Calculated properties

Formula  Space group  Method  Result
IrCoTiGe  No. 119  r2SCAN  real part of the relative permittivity at 633 nm 13; Im(ε) at 633 nm 29
Ga$_{4}$Ir$_{3}$NiLa$_{2}$  No. 115  r2SCAN  density of electronic states at ε$_{F}$ 0.54 per eV per atom